Simulation summary

Task: estimate the transition-state theory on optB88-vdW//r²SCAN+rVV10 result for tetrakis(dimethylamido)hafnium adsorbed on a full inhibitor layer of 1-octanethiol (bound by OctSH + OH* → C8H17S* + H2O; 4.2 per nm²), less one molecule per cell, on amorphous HfO2 surface with an OH density of 6.7 nm⁻² (surface cell area 1.19 nm²) (remark: not checked against measurements; one patch of a glass that a learned potential made; with estimated vibrations).
Answer: log10 of the rate constant of molecular desorption in s⁻¹ (150 °C) 7.7, log10 of the rate constant of molecular desorption in s⁻¹ (250 °C) 9.9 and log10 of the rate constant of molecular desorption in s⁻¹ (350 °C) 11.4

Q: What does rev-vdW-DF2//r²SCAN+rVV10 give for the reaction MoO2Cl2 → MoO2Cl* + Cl* at a full inhibitor layer of 2,2,6,6-tetramethyl-3,5-heptanedione (enol) (bound by Hthd → C11H19O2* + ½ H2; 1.7 per nm²) on clean TiN(100) (surface cell area 1.78 nm²) (remark: not checked against measurements; its electronic state is in doubt)?
A: The reaction energy (from the separated reactants to the adsorbed products) is -3.37 eV.

Q: What does transition-state theory on rev-vdW-DF2//r²SCAN+rVV10 give for the reaction [C6H4N3]* + Ru(tmm)(CO)3 → [C6H4N3]Ru(tmm)(CO)2* + CO (Ru(tmm)(CO)3 = tricarbonyl(trimethylenemethane)ruthenium) at a full inhibitor layer of benzotriazole (bound by benzotriazole → C6H4N3* + ½ H2; 4.7 per nm²), less one molecule per cell, on pristine Cu(111) (1.48 nm² slab cell, gas phase at 10 Pa) (remark: not checked against measurements; with estimated vibrations)?
A: The log10 of the net rate per site in s⁻¹, ignoring competing reactions (150 °C) is -24.4, the log10 of the net rate per site in s⁻¹, ignoring competing reactions (250 °C) is -20.0 and the log10 of the net rate per site in s⁻¹, ignoring competing reactions (350 °C) is -16.9.

Q: What does r²SCAN+rVV10 give for the reaction [C8H17O3P]H* + RuO4 → [C8H17O3P]ORuO2(OH)* at a full inhibitor layer of octylphosphonic acid (bound by OctPO3H2 → PC8H18O3* + ½ H2; 5.7 per nm²) on pristine Ru(0001) (surface cell area 1.57 nm²) (remark: not checked against measurements)?
A: The transition-state energy (relative to the separated reactants) is 0.43 eV, the activation barrier (from the adsorbed state) is 1.38 eV and the reaction energy (from the separated reactants to the adsorbed products) is -1.50 eV.

Task: estimate the optB88-vdW//r²SCAN+rVV10 result for the reaction TaCl5 → TaCl4* + Cl* at a full inhibitor layer of butanethiol (bound by BuSH → C4H9S* + ½ H2; 6.1 per nm²) on pristine W(110) (surface cell area 1.48 nm²) (remark: not checked against measurements; a higher saddle may lie on the way; an unconfirmed saddle; the inhibitors move aside, over an unknown barrier).
Answer: transition-state energy (relative to the separated reactants) 2.52 eV and activation barrier (from the adsorbed state) 3.31 eV

Q: What does transition-state theory on r²SCAN+rVV10 give for the reaction O-H* + Mn(iPr-amd)2 → O-Mn(iPr-amd)* + HiPr-amd (Mn(iPr-amd)2 = bis(N,N'-diisopropylacetamidinato)manganese) on amorphous SiO2 surface with an OH density of 4.1 nm⁻² (1.45 nm² slab cell, gas phase at 10 Pa) (remark: this method missed its lab check on sticking probabilities; an upper limit; no saddle was found; one patch of a glass that a learned potential made; the slab has a lower form)?
A: The log10 of the reaction probability per collision (250 °C) is 0.0.